Simulation summary

Formula; System; Theory; Remark; Result
SiH3SiH2 adsorbed on Si-terminated t-WSi2(112); -; rev-vdW-DF2; this method missed its lab check; energy of formation from SiH4(g) and H2(g) -0.96 eV
CH2 adsorbed on Mo/Si-terminated tetragonal MoSi2(110); -; RPBE//rev-vdW-DF2; the same calculation in rev-vdW-DF2 missed its lab check; energy of formation from CH4(g) and H2(g) 1.05 eV
single F-for-O substitution in an amorphous oxide with cation composition In:Ga:Zn = 3:1:2; on the oxygen site formerly bound to gallium at 1.88 Å, zinc at 2.01 Å and indium at 2.10 and 2.16 Å, Fermi energy at the conduction band edge, with respect to ½F2 and ½O2; DD-PBE0; "a learned potential made the glass; not checked against measurements; one site in one model; may include the glass's own relaxation"; E_f (q = +1) -0.52 eV
SiCl adsorbed on the Rh(211) surface; -; RPBE//rev-vdW-DF2; the same calculation in rev-vdW-DF2 missed its lab check; E_f [SiH4(g)/HCl(g)/H2(g) reference] -2.98 eV
CH2CHC(O)CHCCC adsorbed on the Ir(211) surface; -; optB88-vdW//rev-vdW-DF2; the same calculation in rev-vdW-DF2 missed its lab check; E_f [CH4(g)/H2O(g)/H2(g) reference] 7.28 eV
SiHCl on Si-terminated Mo3Si(110); -; optB88-vdW//rev-vdW-DF2; "the same calculation in rev-vdW-DF2 missed its lab check; some starts fell apart, so it may be short-lived"; E_f [SiH4(g)/HCl(g)/H2(g) reference] -1.71 eV
AlH2(N(CH3)3) adsorbed on Al/Ni-terminated NiAl(110); -; rev-vdW-DF2; this method missed its lab check; formation energy (reference phases: Al(s), CH4(g), NH3(g), H2(g)) 0.85 eV
single F-for-O substitution in an amorphous oxide with cation composition In:Ga:Zn = 2:1:1; relative to half a molecule each of F2 and O2, electron chemical potential at the CBM, O site originally bonded to In at 2.02, 2.06 and 2.12 Å; HSE06 (relaxed in HSE06); "a learned potential made the glass; not checked against measurements; one site in one model"; E_f (q = +1) -1.43 eV